DFT results

Q: What does r²SCAN on r²SCAN+rVV10 geometries give for a Si atom (in H2ISi; bonded to 2 H and I, and to Si of the surface) of reacted SiH2I2 (split into H2ISi (on Si) and I (on Si)) on bare Si(100) slab with p(2×2) dimer buckling (0.85 nm⁻² coverage) (remark: other products may be lower)?
A: The Bader charge of Si (ground state) is 1.52 e.

Task: estimate the r²SCAN result for Ga_Si–H_i in low quartz (silica) (in the q = 0 charge state).
Answer: Bader charge of Si (mean over 2 atoms 3.9 Å from the defect's centre) 3.26 e